DFT results

1. AgNiAsCl (R3m), (0001) plane strained biaxially by +1.6%: LDA DOS within ~0.2 eV of EF 0.639 states/eV per atom, average Fermi velocity 3.188 10⁵ m/s
2. NbSnS4 (P2/m), -1.5% axial strain in the [010] direction: PBE+D3(BJ) longest S–X distance (X = first-shell neighbor) 2.636 angstrom, mean transverse strain ε_trans 0.342 %